DFT results

crystal; system; theory; remark; magnetic moment of the Ti impurity [Bohr magnetons]
Ti substituting for Al at the Σ11 (113)[1-10] symmetric tilt grain boundary of L1₂ Al3Sc; with 1.81 solute atoms per square nanometre; r2SCAN; the functionals differ on the solute's moment; 1.47